Simulation summary

crystal & theory & energy difference ΔE with respect to the starting configuration [eV] \\
\hline
Si: silicon with 1 Ga added and 3 Si removed, structure 998627 & DFT (r2SCAN) & -0.62 \\